DFT results

* BaSrPt2Ga2Sn4 (Amm2): r²SCAN volume 24.7 Å³ per atom
* RhZn2In (I-4m2): MACE-MPA-0 (machine-learned potential) (remark: without LO-TO splitting) highest zone-center phonon frequency 177 cm⁻¹
* Ru3Zn (P4/mmm), at the lattice parameters of Co3Zn: r²SCAN mean distance to the nearest neighbour 2.511 Å, mean distance from the Ru site to its 12 nearest neighbours 2.533 Å
* CaRuAs (P-6m2): rMS-RPBEl (remark: doubtful) mean Fermi velocity 3.541 10⁵ m/s